Calculated properties

compound  symmetry  method  result
Ti2FeIr2PdAl2  No. 115  r2SCAN meta-GGA  volume 14 Å³/atom
HgSnS2  R-3m  HSE06 hybrid DFT  volume 23 Å³/atom
FeNiO3  No. 148  PBEsol+SOC  net moment 0.3 μB/atom
SnCu  No. 191  r2SCAN meta-GGA  resistivity times mean free path, ρλ (along c) 12.17 10⁻¹⁶ Ω m²; energy relative to the P63/mmc structure 110.5 meV/atom